Calculations on CaSe₃TeZn₃ (R3m, no. 160) with GW (G0W0@r2SCAN) yield a calculated smallest direct gap of 2.068 eV.

With DFT-r2SCAN, we obtain for MgCd4S3Se2 (C2/m) a mean bond length between the Mg site and its 6 nearest neighbours of 2.698 Å.

Calculations on Cu₃SbSe₄ (Pmm2, no. 25) with PET-OMat-S (machine-learned potential) yield a total-energy difference E − E(ordered I4̄2m) of 52.88 meV per atom.

Calculations on Au₃V₂ (I4/mmm, no. 139) with DFT-PBEsol yield a cell volume per atom of 15.3 Å^3/atom.

With HSEsol+SOC, we obtain for InLu₂Si₂ (Immm, no. 71) (cell parameters taken from Lu₂AlSi₂) a density of electronic states g(E) within roughly 0.2 eV on either side of the Fermi level of 0.285 states/eV per atom.

Calculations on IrMgMnPt (F4̄3m, no. 216) with DFT (LDA) (remark: not the ground state) yield a ΔE_f of -0.23 eV/atom.

Calculations on LiAg2TaSe4 (P-42m) with AM05 yield a B_0 of 18 GPa.

With PET-OMat-S+D3(BJ) (machine-learned potential), we obtain for CoCs₂FSSe (Cm, no. 8) (uniaxial strain ∥ [112̄0]: -1%) a cell volume per atom of 22.9 Å^3/atom.